DFT results

a-HfO2 (6.7 OH/nm²), reaction [C3H7O]* + HfCp(NMe2)3 → NMe2* + [C3H7O]Hf(C5H5)(NMe2)2 (HfCp(NMe2)3 = (cyclopentadienyl)tris(dimethylamido)hafnium) at a full inhibitor layer of isopropanol (bound by iPrOH + OH* → C3H7O* + H2O; 5.0 per nm²), less one molecule per cell,, 1.19 nm² supercell, gas pressure 10 Pa; transition-state theory on optB88-vdW//r2SCAN+rVV10 (remark: not checked against measurements; from a constrained structure, not a true saddle; one patch of a glass that a learned potential made; with estimated vibrations); activation energy of the reaction from the adsorbed state, from the local Arrhenius slope at 250 °C 4.25 eV; base-10 logarithm of the unimolecular rate constant from the adsorbed state in s⁻¹ at 250 °C -32.9; log10 of the reactive uptake coefficient at 250 °C -43.9
clean W(110), reaction HfCl4 → HfCl3* + Cl* at a full inhibitor layer of dichlorodimethylsilane (bound by SiMe2Cl2 → SiC2H6* + 2 Cl*; 2.0 per nm²), 1.48 nm² supercell, gas pressure 10 Pa; transition-state theory on rev-vdW-DF2//r2SCAN+rVV10 (remark: not checked against measurements; from a constrained structure, not a true saddle; the inhibitors move aside, over an unknown barrier; with estimated vibrations); activation energy of the reaction from the adsorbed state, from the local Arrhenius slope at 250 °C 0.29 eV; base-10 logarithm of the unimolecular rate constant from the adsorbed state in s⁻¹ at 250 °C 10.3; log10 of the reverse rate constant in s⁻¹ at 250 °C 12.6; log10 of the one-way (forward) rate per site in s⁻¹ at 250 °C, with no reverse reaction 4.0
clean Cu(111), reaction RuCp2 → C10H9Ru* + H* (by C-H scission; RuCp2 = bis(cyclopentadienyl)ruthenium) at a full inhibitor layer of ethanol (bound by EtOH → C2H5O* + ½ H2; 4.7 per nm²), 1.48 nm² supercell, gas pressure 10 Pa; transition-state theory on r2SCAN+rVV10 (remark: not checked against measurements; an unconfirmed saddle; the inhibitors move aside, over an unknown barrier; with estimated vibrations); activation energy of the reaction from the adsorbed state, from the local Arrhenius slope at 250 °C 1.50 eV; log₁₀ of the Arrhenius prefactor for the surface reaction starting from the adsorbed state, in s⁻¹, at 250 °C 12.7; base-10 logarithm of the unimolecular rate constant from the adsorbed state in s⁻¹ at 250 °C -1.8; log10 of the reverse rate constant in s⁻¹ at 250 °C 6.3; log10 of the reactive uptake coefficient at 250 °C -13.9
hydroxylated monoclinic ZrO2 (-111) surface with a bridging OH density of 4.5 nm⁻², reaction O-[C3H9Si]* + MoCl5 → O-MoCl4* + [C3H9Si]Cl at a full inhibitor layer of (dimethylamino)trimethylsilane (bound by SiMe3(NMe2) + H* → SiC3H9* + C2H7N; 3.0 per nm²), 1.33 nm² supercell, gas pressure 10 Pa; transition-state theory on r2SCAN+rVV10 (remark: not checked against measurements; a higher saddle may lie on the way; a surface atom is drawn up, over an unknown barrier; an unconfirmed saddle; other bonds change too; with estimated vibrations); activation energy of the reaction from the adsorbed state, from the local Arrhenius slope at 400 °C 0.61 eV; log₁₀ of the Arrhenius prefactor for the surface reaction starting from the adsorbed state, in s⁻¹, at 400 °C 12.0; base-10 logarithm of the unimolecular rate constant from the adsorbed state in s⁻¹ at 400 °C 7.4; log10 of the reverse rate constant in s⁻¹ at 400 °C 0.5; log10 of the reactive uptake coefficient at 400 °C -7.0
pristine TiN(100), reaction Ru(PhEt)(Et-chd) → Ru(PhEt)* + Et-chd* (Ru(PhEt)(Et-chd) = (1-ethyl-1,4-cyclohexadiene)(ethylbenzene)ruthenium) at a full inhibitor layer of trimethoxy(propyl)silane (bound by Si(nPr)(OMe)3 → SiC5H13O2* + CH3O*; 1.7 per nm²), less one molecule per cell,, 1.78 nm² supercell, gas pressure 10 Pa; transition-state theory on rev-vdW-DF2//r2SCAN+rVV10 (remark: not checked against measurements; from a constrained structure, not a true saddle; the top may be a constrained point on the way into the layer; with estimated vibrations); activation energy of the reaction from the adsorbed state, from the local Arrhenius slope at 250 °C 1.27 eV; base-10 logarithm of the unimolecular rate constant from the adsorbed state in s⁻¹ at 250 °C 3.5; log10 of the reverse rate constant in s⁻¹ at 250 °C -5.5; log10 of the reactive uptake coefficient at 250 °C -7.6
amorphous Si3N4 with 4.3 NH2 and 4.3 NH per nm², reaction Mo(CO)6 → Mo(CO)5* + CO at a full inhibitor layer of butanal (bound by butanal → C4H8O*; 0.9 per nm²), 1.16 nm² cell, gas at 10 Pa; transition-state theory on HSE06-D3(BJ)//r2SCAN+rVV10 (remark: not checked against measurements; its edge-sharing tetrahedra may be unusually reactive; one patch of a glass that a learned potential made; the slab has a lower form; with estimated vibrations); activation energy of the reaction from the adsorbed state, from the local Arrhenius slope at 250 °C 1.20 eV; base-10 logarithm of the unimolecular rate constant from the adsorbed state in s⁻¹ at 250 °C 0.7; log10 of the reverse rate constant in s⁻¹ at 250 °C 5.4; log10 of the reactive uptake coefficient at 250 °C -10.2
a-SiO2 (4.1 OH/nm²), reaction C6H4N3* + H2 → benzotriazole + H* at a full inhibitor layer of benzotriazole (bound by benzotriazole + OH* → C6H4N3* + H2O; 2.1 per nm²), 1.45 nm² supercell, gas pressure 10 Pa; transition-state theory on HSE06-D3(BJ)//r2SCAN+rVV10 (remark: r2SCAN+rVV10 missed its lab check on layers' densities and losses; one patch of a glass that a learned potential made; the slab has a lower form); activation energy of the reaction from the adsorbed state, from the local Arrhenius slope at 250 °C 1.55 eV; base-10 logarithm of the unimolecular rate constant from the adsorbed state in s⁻¹ at 250 °C -5.4; log10 of the reverse rate constant in s⁻¹ at 250 °C -0.4; kB T² d ln k_des/dT for the gaseous product at 250 °C 0.77 eV; decadic logarithm of the rate constant for release of the gaseous product from the surface in s⁻¹ at 250 °C 9.9; log10 of the reactive uptake coefficient at 250 °C -17.6
native oxide of molybdenum, modeled as amorphous MoO3 with 4.1 OH per nm², reaction O-H* + Ru(tmm)(CO)3 → O-Ru(CO)3(tmm·H)* (Ru(tmm)(CO)3 = tricarbonyl(trimethylenemethane)ruthenium) at a full inhibitor layer of (dimethylamino)trimethylsilane (bound by SiMe3(NMe2) + H* → SiC3H9* + C2H7N; 2.7 per nm²), less one molecule per cell,, 1.46 nm² supercell, gas pressure 10 Pa; transition-state theory on r2SCAN+rVV10 (remark: not checked against measurements; a structure isn't fully relaxed; from a constrained structure, not a true saddle; one patch of a glass that a learned potential made; with estimated vibrations); activation energy of the reaction from the adsorbed state, from the local Arrhenius slope at 250 °C 0.69 eV; log₁₀ of the Arrhenius prefactor for the surface reaction starting from the adsorbed state, in s⁻¹, at 250 °C 13.2; base-10 logarithm of the unimolecular rate constant from the adsorbed state in s⁻¹ at 250 °C 6.5; log10 of the one-way (forward) rate per site in s⁻¹ at 250 °C, with no reverse reaction 0.7
clean Ru(0001), reaction [C4H9S]* + AlMe3 → Me* + [C4H9S]AlMe2 (AlMe3 = trimethylaluminium) at a full inhibitor layer of butanethiol (bound by BuSH → C4H9S* + ½ H2; 5.7 per nm²), 1.57 nm² supercell, gas pressure 10 Pa; transition-state theory on rev-vdW-DF2//r2SCAN+rVV10 (remark: not checked against measurements; from a constrained structure, not a true saddle; the top may be a constrained point on the way into the layer; with estimated vibrations); activation energy of the reaction from the adsorbed state, from the local Arrhenius slope at 250 °C 2.15 eV; base-10 logarithm of the unimolecular rate constant from the adsorbed state in s⁻¹ at 250 °C -8.7; log10 of the reverse rate constant in s⁻¹ at 250 °C 8.2; log10 of the reactive uptake coefficient at 250 °C -22.2
Mo(110) + (2×1)-O(3-fold hollow) at θ = 1/2, reaction Hf(NMe2)4 → C8H23HfN4* + H* (by C-H scission, on the surface's metal atoms; Hf(NMe2)4 = tetrakis(dimethylamido)hafnium), 1.12 nm² supercell, gas pressure 10 Pa; transition-state theory on r2SCAN+rVV10 (remark: this method missed its lab check on sticking probabilities; a lower path may exist; crowded by its periodic images; other bonds change too; the adsorbed molecule has a nearly broken bond; with estimated vibrations); activation energy of the reaction from the adsorbed state, from the local Arrhenius slope at 250 °C 0.82 eV; log₁₀ of the Arrhenius prefactor for the surface reaction starting from the adsorbed state, in s⁻¹, at 250 °C 12.6; base-10 logarithm of the unimolecular rate constant from the adsorbed state in s⁻¹ at 250 °C 4.7
amorphous Al2O3 with 7.2 OH per nm², reaction C4H12NOSi* + H2 → C4H13NOSi + H* at a full inhibitor layer of bis(dimethylamino)dimethylsilane (bound by SiMe2(NMe2)2 + H* → SiC4H12N* + C2H7N; 1.8 per nm²), 1.11 nm² cell, gas at 10 Pa; transition-state theory on ωB97M-V//r2SCAN+rVV10 (remark: r2SCAN+rVV10 missed its lab check on layers' densities and losses; an unconfirmed saddle; one patch of a glass that a learned potential made; the slab has a lower form; with estimated vibrations); activation energy of the reaction from the adsorbed state, from the local Arrhenius slope at 250 °C 1.91 eV; base-10 logarithm of the unimolecular rate constant from the adsorbed state in s⁻¹ at 250 °C -5.3; log10 of the reactive uptake coefficient at 250 °C -20.1
a-Ta2O5 (4.7 OH/nm²), reaction OH* + aniline → NHPh* + H2O, 1.27 nm² supercell, gas pressure 10 Pa; transition-state theory on optB88-vdW//r2SCAN+rVV10 (remark: r2SCAN+rVV10 missed its lab check on sticking probabilities; one patch of a glass that a learned potential made; the slab has a lower form); activation energy of the reaction from the adsorbed state, from the local Arrhenius slope at 250 °C 1.28 eV; base-10 logarithm of the unimolecular rate constant from the adsorbed state in s⁻¹ at 250 °C 0.3; log10 of the reverse rate constant in s⁻¹ at 250 °C 10.3; log10 of the reactive uptake coefficient at 250 °C -3.8
H-terminated Si(100)-(2×1), one H per surface dimer atom, reaction Ru(C6H6)(chd) → Ru(C6H6)* + chd (Ru(C6H6)(chd) = (benzene)(1,3-cyclohexadiene)ruthenium), 1.18 nm² supercell, gas pressure 10 Pa; transition-state theory on HSE06-D3(BJ)//r2SCAN+rVV10 (remark: r2SCAN+rVV10 missed its lab check on sticking probabilities; a lower path may exist; from a constrained structure, not a true saddle; the products lie above the transition state; with estimated vibrations); activation energy of the reaction from the adsorbed state, from the local Arrhenius slope at 250 °C 1.59 eV; base-10 logarithm of the unimolecular rate constant from the adsorbed state in s⁻¹ at 250 °C -2.6; log10 of the reactive uptake coefficient at 250 °C -14.1